Relaxed structures from a DFT study of Ir(cyclo[C(CH2)CHCHCHCH]) adsorbed on Ir(211) precovered with 3.7 O per nm²

They can include metastable forms and reference structures, such as a clean host or a free molecule. Learned potentials proposed many of the starting structures, and made any amorphous part.

A slab (C6H6Ir73O4), relaxed in rev-vdW-DF2 with the first 36 atoms held:
89
Lattice="10.5678 0 0 -2.1136 10.3543 0 0 0 25" pbc="T T F"
Ir 9.511 0.863 6
Ir 7.397 2.589 6
Ir 5.284 4.314 6
Ir 3.17 6.04 6
Ir 1.057 7.766 6
Ir -1.057 9.492 6
Ir 3.523 0 6.788
Ir 1.409 1.726 6.788
Ir -0.705 3.451 6.788
Ir 7.75 5.177 6.788
Ir 5.636 6.903 6.788
Ir 3.523 8.629 6.788
Ir 5.988 0.863 7.575
Ir 3.875 2.589 7.575
Ir 1.761 4.314 7.575
Ir -0.352 6.04 7.575
Ir 8.102 7.766 7.575
Ir 5.988 9.492 7.575
Ir 0 0 8.363
Ir 8.454 1.726 8.363
Ir 6.341 3.451 8.363
Ir 4.227 5.177 8.363
Ir 2.114 6.903 8.363
Ir 0 8.629 8.363
Ir 2.466 0.863 9.151
Ir 0.352 2.589 9.151
Ir 8.806 4.314 9.151
Ir 6.693 6.04 9.151
Ir 4.579 7.766 9.151
Ir 2.466 9.492 9.151
Ir 7.045 0 9.938
Ir 4.932 1.726 9.938
Ir 2.818 3.451 9.938
Ir 0.705 5.177 9.938
Ir -1.409 6.903 9.938
Ir 7.045 8.629 9.938
Ir 9.495 0.858 10.695
Ir 7.379 2.573 10.697
Ir 5.273 4.305 10.717
Ir 3.162 6.016 10.72
Ir 1.041 7.743 10.69
Ir -1.069 9.47 10.714
Ir 5.637 6.897 11.444
Ir 1.393 1.697 11.469
Ir 9.848 3.434 11.475
Ir 7.727 5.167 11.487
Ir 3.516 8.599 11.481
Ir 1.388 10.333 11.471
Ir 6.003 0.884 12.281
Ir 3.871 2.595 12.281
Ir 1.777 4.316 12.28
Ir -0.338 6.057 12.284
Ir 8.101 7.76 12.289
Ir 5.998 9.5 12.251
Ir 0.002 0.016 13.142
Ir 8.46 1.732 13.098
Ir 6.385 3.428 13.098
Ir 2.064 6.939 13.085
Ir 0.029 8.635 13.126
Ir 4.215 5.148 13.185
Ir 2.433 0.828 13.793
Ir 0.317 2.562 13.77
Ir 8.831 4.334 13.79
Ir 4.559 7.736 13.797
Ir 2.536 9.521 13.789
Ir 6.721 6.049 13.865
Ir 4.933 1.656 14.595
Ir 0.678 5.123 14.579
Ir 9.15 6.829 14.624
Ir 7.06 8.663 14.595
Ir 4.862 10.352 14.615
Ir 2.771 3.374 14.66
O 4.973 6.035 14.9
Ir -1.008 9.466 15.374
O 6.028 9.683 15.949
O 4.066 2.596 15.986
O 1.766 4.505 15.991
H 1.273 8.191 16.683
C -1.288 6.703 16.785
C 0.355 8.716 16.941
H 3.113 0.52 17.044
H -0.524 5.978 17.086
H 8.287 6.401 17.144
C -0.944 8.089 17.116
C 0.207 10.131 17.116
C 0.936 0.056 17.4
C 8.687 9.167 17.395
H 0.504 1.036 17.581
H 7.619 9.048 17.559

A slab (C6H6Ir73O4), relaxed in rev-vdW-DF2 with the first 36 atoms held:
89
Lattice="10.5678 0 0 -2.1136 10.3543 0 0 0 25" pbc="T T F"
Ir 9.511 0.863 6
Ir 7.397 2.589 6
Ir 5.284 4.314 6
Ir 3.17 6.04 6
Ir 1.057 7.766 6
Ir -1.057 9.492 6
Ir 3.523 0 6.788
Ir 1.409 1.726 6.788
Ir -0.705 3.451 6.788
Ir 7.75 5.177 6.788
Ir 5.636 6.903 6.788
Ir 3.523 8.629 6.788
Ir 5.988 0.863 7.575
Ir 3.875 2.589 7.575
Ir 1.761 4.314 7.575
Ir -0.352 6.04 7.575
Ir 8.102 7.766 7.575
Ir 5.988 9.492 7.575
Ir 0 0 8.363
Ir 8.454 1.726 8.363
Ir 6.341 3.451 8.363
Ir 4.227 5.177 8.363
Ir 2.114 6.903 8.363
Ir 0 8.629 8.363
Ir 2.466 0.863 9.151
Ir 0.352 2.589 9.151
Ir 8.806 4.314 9.151
Ir 6.693 6.04 9.151
Ir 4.579 7.766 9.151
Ir 2.466 9.492 9.151
Ir 7.045 0 9.938
Ir 4.932 1.726 9.938
Ir 2.818 3.451 9.938
Ir 0.705 5.177 9.938
Ir -1.409 6.903 9.938
Ir 7.045 8.629 9.938
Ir 9.494 0.847 10.696
Ir 7.38 2.572 10.711
Ir 5.274 4.299 10.703
Ir 3.156 6.019 10.711
Ir 1.04 7.738 10.694
Ir -1.075 9.463 10.718
Ir 1.396 1.698 11.473
Ir 9.848 3.432 11.473
Ir 7.735 5.158 11.475
Ir 5.624 6.881 11.473
Ir 3.514 8.614 11.46
Ir 1.391 10.334 11.466
Ir 5.994 0.875 12.294
Ir 3.877 2.586 12.291
Ir 1.776 4.318 12.287
Ir -0.335 6.058 12.293
Ir 8.108 7.771 12.283
Ir 6 9.506 12.274
Ir 8.462 1.724 13.103
Ir 6.347 3.463 13.115
Ir 4.242 5.186 13.115
Ir 2.102 6.932 13.1
Ir 0.034 8.64 13.129
Ir 0.009 0.02 13.157
Ir 2.452 0.843 13.794
Ir 0.324 2.575 13.773
Ir 8.829 4.328 13.784
Ir 6.703 6.069 13.798
Ir 4.56 7.742 13.757
Ir 2.493 9.469 13.768
Ir 2.86 3.419 14.649
Ir 0.662 5.133 14.569
Ir 9.139 6.831 14.624
Ir 7.028 8.606 14.582
Ir 4.919 1.729 14.665
Ir 4.908 10.334 14.657
Ir -1.011 9.465 15.374
O 1.846 4.597 15.931
O 6.115 1.009 16.018
O 6.082 9.509 15.999
O 3.939 2.673 16.07
H 1.293 8.218 16.683
C -1.257 6.707 16.785
C 0.369 8.733 16.939
H 3.108 0.544 17.041
H -0.478 5.992 17.07
C -0.923 8.096 17.115
C 0.208 10.148 17.11
H 8.33 6.39 17.162
C 0.936 0.059 17.398
C -1.87 9.165 17.396
H 0.494 1.035 17.581
H 7.631 9.038 17.562

A slab (C6H6Ir73O4), relaxed in rev-vdW-DF2 with the first 36 atoms held:
89
Lattice="10.5678 0 0 -2.1136 10.3543 0 0 0 25" pbc="T T F"
Ir 9.511 0.863 6
Ir 7.397 2.589 6
Ir 5.284 4.314 6
Ir 3.17 6.04 6
Ir 1.057 7.766 6
Ir -1.057 9.492 6
Ir 3.523 0 6.788
Ir 1.409 1.726 6.788
Ir -0.705 3.451 6.788
Ir 7.75 5.177 6.788
Ir 5.636 6.903 6.788
Ir 3.523 8.629 6.788
Ir 5.988 0.863 7.575
Ir 3.875 2.589 7.575
Ir 1.761 4.314 7.575
Ir -0.352 6.04 7.575
Ir 8.102 7.766 7.575
Ir 5.988 9.492 7.575
Ir 0 0 8.363
Ir 8.454 1.726 8.363
Ir 6.341 3.451 8.363
Ir 4.227 5.177 8.363
Ir 2.114 6.903 8.363
Ir 0 8.629 8.363
Ir 2.466 0.863 9.151
Ir 0.352 2.589 9.151
Ir 8.806 4.314 9.151
Ir 6.693 6.04 9.151
Ir 4.579 7.766 9.151
Ir 2.466 9.492 9.151
Ir 7.045 0 9.938
Ir 4.932 1.726 9.938
Ir 2.818 3.451 9.938
Ir 0.705 5.177 9.938
Ir -1.409 6.903 9.938
Ir 7.045 8.629 9.938
Ir 9.494 0.852 10.696
Ir 7.378 2.571 10.704
Ir 5.281 4.297 10.707
Ir 3.156 6.028 10.722
Ir 1.045 7.742 10.704
Ir -1.073 9.47 10.718
Ir 1.379 1.712 11.498
Ir 9.848 3.431 11.472
Ir 7.749 5.146 11.496
Ir 5.627 6.876 11.473
Ir 3.519 8.62 11.457
Ir 1.382 10.334 11.467
Ir 6.003 9.494 12.25
Ir 5.999 0.876 12.28
Ir 3.873 2.596 12.278
Ir 1.774 4.313 12.282
Ir -0.339 6.054 12.285
Ir 8.102 7.775 12.282
Ir 8.434 1.702 13.07
Ir 6.362 3.454 13.104
Ir 4.249 5.182 13.119
Ir 2.089 6.921 13.129
Ir 0.032 8.631 13.131
Ir 0.003 0.026 13.158
Ir 2.428 0.855 13.796
Ir 0.315 2.556 13.849
Ir 8.81 4.308 13.838
Ir 6.706 6.06 13.793
Ir 4.556 7.718 13.754
Ir 2.525 9.511 13.78
Ir 4.926 1.642 14.594
Ir 0.687 5.208 14.573
Ir 9.136 6.865 14.62
Ir 7.032 8.591 14.595
Ir 4.85 10.351 14.614
Ir 2.903 3.41 14.652
O -0.581 3.594 15.351
Ir -1.012 9.469 15.374
O 2.047 4.705 15.842
O 6.019 9.649 15.923
O 4.095 2.574 16.025
H 1.253 8.192 16.712
C -1.314 6.709 16.778
C 0.332 8.717 16.959
H 3.09 0.522 17.061
H -0.547 5.978 17.061
H 8.265 6.4 17.141
C -0.969 8.092 17.12
C 0.182 10.134 17.125
C 0.908 0.061 17.391
C 8.659 9.172 17.384
H 7.59 9.053 17.541
H 0.471 1.042 17.558

A slab (C6H6Ir73O4), relaxed in rev-vdW-DF2 with the first 36 atoms held:
89
Lattice="10.5678 0 0 -2.1136 10.3543 0 0 0 25" pbc="T T F"
Ir 9.511 0.863 6
Ir 7.397 2.589 6
Ir 5.284 4.314 6
Ir 3.17 6.04 6
Ir 1.057 7.766 6
Ir -1.057 9.492 6
Ir 3.523 0 6.788
Ir 1.409 1.726 6.788
Ir -0.705 3.451 6.788
Ir 7.75 5.177 6.788
Ir 5.636 6.903 6.788
Ir 3.523 8.629 6.788
Ir 5.988 0.863 7.575
Ir 3.875 2.589 7.575
Ir 1.761 4.314 7.575
Ir -0.352 6.04 7.575
Ir 8.102 7.766 7.575
Ir 5.988 9.492 7.575
Ir 0 0 8.363
Ir 8.454 1.726 8.363
Ir 6.341 3.451 8.363
Ir 4.227 5.177 8.363
Ir 2.114 6.903 8.363
Ir 0 8.629 8.363
Ir 2.466 0.863 9.151
Ir 0.352 2.589 9.151
Ir 8.806 4.314 9.151
Ir 6.693 6.04 9.151
Ir 4.579 7.766 9.151
Ir 2.466 9.492 9.151
Ir 7.045 0 9.938
Ir 4.932 1.726 9.938
Ir 2.818 3.451 9.938
Ir 0.705 5.177 9.938
Ir -1.409 6.903 9.938
Ir 7.045 8.629 9.938
Ir 9.496 0.856 10.709
Ir 7.391 2.58 10.687
Ir 5.272 4.3 10.733
Ir 3.158 6.02 10.718
Ir 1.042 7.758 10.712
Ir -1.054 9.464 10.717
Ir 3.524 0 11.438
Ir 5.63 6.902 11.436
Ir 1.398 1.685 11.478
Ir 9.853 3.432 11.472
Ir 7.725 5.163 11.485
Ir 3.508 8.62 11.494
Ir 3.865 2.592 12.246
Ir 5.989 9.489 12.244
Ir 5.981 0.848 12.283
Ir 1.775 4.335 12.312
Ir -0.351 6.038 12.29
Ir 8.127 7.764 12.305
Ir 8.485 1.718 13.102
Ir 6.351 3.455 13.084
Ir 2.104 6.901 13.094
Ir 8.426 10.345 13.074
Ir 4.205 5.148 13.177
Ir 0.005 8.609 13.187
Ir 2.431 0.816 13.809
Ir 0.403 2.556 13.784
Ir 8.788 4.274 13.801
Ir 6.664 6.094 13.811
Ir 4.533 7.765 13.822
Ir 2.508 9.503 13.854
Ir 6.999 0.031 14.649
Ir 2.765 3.342 14.598
Ir 0.665 5.102 14.574
Ir 9.079 6.826 14.577
Ir 7.038 8.647 14.594
Ir 5.017 1.732 14.663
O 4.924 6.053 14.907
O 0.764 9.493 14.916
Ir 7.425 2.591 15.297
O 6.191 9.658 15.948
O 3.96 2.78 15.955
C 0.056 4.655 16.622
C 0.585 6.004 16.553
C 8.792 6.139 16.626
C -0.566 6.935 16.552
C 9.163 4.724 16.678
C 8.271 3.621 16.936
H 1.578 6.298 16.893
H -0.48 7.973 16.873
H 0.6 3.791 17.003
H 7.834 6.493 17.009
H 8.76 2.761 17.43
H 7.327 3.92 17.429

A slab (C6H6Ir73O4), relaxed in rev-vdW-DF2 with the first 36 atoms held:
89
Lattice="10.5678 0 0 -2.1136 10.3543 0 0 0 25" pbc="T T F"
Ir 9.511 0.863 6
Ir 7.397 2.589 6
Ir 5.284 4.314 6
Ir 3.17 6.04 6
Ir 1.057 7.766 6
Ir -1.057 9.492 6
Ir 3.523 0 6.788
Ir 1.409 1.726 6.788
Ir -0.705 3.451 6.788
Ir 7.75 5.177 6.788
Ir 5.636 6.903 6.788
Ir 3.523 8.629 6.788
Ir 5.988 0.863 7.575
Ir 3.875 2.589 7.575
Ir 1.761 4.314 7.575
Ir -0.352 6.04 7.575
Ir 8.102 7.766 7.575
Ir 5.988 9.492 7.575
Ir 0 0 8.363
Ir 8.454 1.726 8.363
Ir 6.341 3.451 8.363
Ir 4.227 5.177 8.363
Ir 2.114 6.903 8.363
Ir 0 8.629 8.363
Ir 2.466 0.863 9.151
Ir 0.352 2.589 9.151
Ir 8.806 4.314 9.151
Ir 6.693 6.04 9.151
Ir 4.579 7.766 9.151
Ir 2.466 9.492 9.151
Ir 7.045 0 9.938
Ir 4.932 1.726 9.938
Ir 2.818 3.451 9.938
Ir 0.705 5.177 9.938
Ir -1.409 6.903 9.938
Ir 7.045 8.629 9.938
Ir 9.494 0.853 10.716
Ir 7.387 2.574 10.689
Ir 5.267 4.301 10.739
Ir 3.159 6.019 10.731
Ir 1.046 7.759 10.707
Ir -1.059 9.472 10.708
Ir 5.635 6.91 11.429
Ir 3.502 0.001 11.491
Ir 1.396 1.694 11.465
Ir 9.86 3.419 11.494
Ir 7.726 5.159 11.486
Ir 3.509 8.611 11.474
Ir 3.873 2.595 12.245
Ir 5.982 9.484 12.246
Ir 5.983 0.864 12.282
Ir 1.771 4.333 12.304
Ir -0.352 6.048 12.287
Ir 8.121 7.757 12.299
Ir 8.49 1.715 13.102
Ir 6.351 3.459 13.104
Ir 2.087 6.926 13.111
Ir 0.024 8.646 13.129
Ir 8.436 10.311 13.066
Ir 4.185 5.134 13.205
Ir 2.436 0.793 13.848
Ir 0.367 2.548 13.818
Ir 8.79 4.286 13.796
Ir 6.67 6.09 13.808
Ir 4.523 7.755 13.808
Ir 2.49 9.532 13.794
Ir 7.008 0.012 14.639
Ir 2.751 3.414 14.596
Ir 0.665 5.137 14.573
Ir 9.105 6.863 14.569
Ir 7.031 8.653 14.586
Ir 5.016 1.662 14.652
O 4.94 6.053 14.906
Ir 7.435 2.58 15.296
O 1.517 1.836 15.355
O 4.141 2.892 15.843
O 6.163 9.609 15.964
C 0.059 4.678 16.61
C 0.585 6.028 16.554
C 8.792 6.161 16.61
C -0.566 6.96 16.555
C 9.164 4.746 16.652
C 8.276 3.639 16.911
H 1.58 6.32 16.89
H -0.488 7.99 16.902
H 0.601 3.805 16.978
H 7.831 6.51 16.988
H 8.771 2.786 17.412
H 7.329 3.936 17.4
